Simulation summary

formula  system  theory  remark  result
hydroxylated monoclinic HfO2(-111), with 2.3 terminal OH and 2.3 bridging OH per nm²  reaction [C4H9S]* + MoO2Cl2 → Cl* + [C4H9S]MoO2Cl at a full inhibitor layer of butanethiol (bound by BuSH + OH* → C4H9S* + H2O; 3.8 per nm²), 1.31 nm² cell, gas at 10 Pa  transition-state theory on optB88-vdW//r2SCAN+rVV10  not checked against measurements; in the adsorbed product the ligand only bridges to the surface; with estimated vibrations  activation energy from the local Arrhenius slope for gaseous product desorption at 400 °C 1.58 eV; log10 k_des (k_des in s⁻¹) for the gaseous product at 400 °C 6.8
a-SiO2 (4.1 OH/nm²)  reaction C8H18O3P* + H2O → OctPO3H2 + OH* at a full inhibitor layer of octylphosphonic acid (bound by OctPO3H2 + OH* → PC8H18O3* + H2O; 4.1 per nm²), surface cell area 1.45 nm², p = 10 Pa  transition-state theory on r2SCAN+rVV10  this method missed its lab check on layers' densities and losses; one patch of a glass that a learned potential made; the reference surface relaxed to a lower form; the slab has a lower form  activation energy from the local Arrhenius slope for gaseous product desorption at 250 °C 1.44 eV; log10 of the attempt frequency for desorption of the volatile product in s⁻¹ at 250 °C 22.3; log10 k_des (k_des in s⁻¹) for the gaseous product at 250 °C 8.5